Computed values

* an O vacancy with added H near the interface of Al2O3 on As-terminated In0.5Ga0.5As(001), 2.8 Å into the amorphous Al2O3 from interface 1, the upper As-terminated (001) face of In0.5Ga0.5As against Al2O3: HISS (remark: one site in one model; one charge is only metastable; the glass itself may hold the carrier; the same calculation in HSE06 missed its lab check) transition level above valence band of In0.5Ga0.5As (+1/0) 1.44 eV